{"formula": "Si: the Si(001) surface with 1 Cl and 2 F added, and 1 Si removed, structure 557da7", "xc": "r2SCAN", "E − E_initial [eV]": -0.83}
{"formula": "F1 In1 O1", "sg": "Fddd", "xc": "PBEsol", "calculated band gap [eV]": 1.86}
{"formula": "Cd2 Ge1 S4", "sg": "I-42m", "xc": "HSE06+D3", "enthalpy of formation [eV atom⁻¹]": -0.60}
{"formula": "Th2Hf2GeSb", "sg": "I4mm", "xc": "r2SCAN", "enthalpy of formation [eV atom⁻¹]": -0.64}